{"formula": "LaCrCl2F4", "sg": "I4/mmm", "case": "spin polarization neglected", "xc": "PBEsol+U", "remark": "doubtful: it includes the strain energy of another functional's geometry", "energy relative to the ferromagnetic start [meV per Cr atom]": 3307}
{"formula": "Zr2Nb3CrN6", "sg": "P3m1", "case": "spin polarization neglected", "xc": "PBEsol", "remark": "doubtful", "energy relative to the ferromagnetic start [meV per Cr atom]": 172.8}